DFT results

Gd7Rh17 (P-43m) / r²SCAN / volume 17.5 Å³/atom
antiperovskite Mg₃BiN(310) surface / r²SCAN / surface energy 0.97 J/m2
cobalt platinum phosphide CoPtP (Pnma, no. 62) / r²SCAN / shear modulus 76 GPa / Young's modulus 196 GPa
platinum copper gold boride Pt₃Cu₂Au₃B (P6̄2m, no. 189), (112̄0) face, slab: large / the study of adsorption in BEEF-vdW (on RPBE's structures) / spread of the adsorption energy of O over BEEF-vdW's ensemble 0.32 eV / spread of the adsorption energy of OH over BEEF-vdW's ensemble 0.28 eV / spread of the adsorption energy of O less that of OH over BEEF-vdW's ensemble 0.09 eV
strontium lanthanum copper sulfide SrLaCuS₃ (Pnma, no. 62), V_S⁰ defect / r²SCAN / change of the net moment by a vacancy 0.00 μB
Li₃B₁₃N₁₄ (Pm, no. 6) / HSE / calculated band gap 0.86 eV
niobium gold carbide Nb₂AuC (P6₃/mmc, no. 194) / r²SCAN / density 10.94 g/cm³ / energy above competing phases -2 meV/atom / cohesive energy 6.45 eV/atom / states at Fermi level 0.51 per eV per atom
Ca₂GeS₃ (P3̄m1, no. 164) / r2SCAN+rVV10 / formation energy -1.67 eV/atom